{"formula": "Ca7AgGe7(PF6)F42", "sg": "R3, no. 146", "xc": "r²SCAN", "K_0 [GPa]": 14}
{"formula": "Cr2TiN2H", "sg": "P-3m1", "xc": "GGA-PBEsol", "K_0 [GPa]": 298}